compound; system; functional; remark; calculated HOMO-LUMO gap [eV]; total spin magnetic moment of the cell [μ_B]; maximum spin magnetic moment on a single atom [μ_B]
h-gallium monotelluride; iron-for-tellurium substitution (FeTe), 1 out of 16; HSE06+D3(BJ); doubtful: the moment doesn't fit the electron count, so bands are partly filled on this k-mesh; 0.000; 3.5; 3.259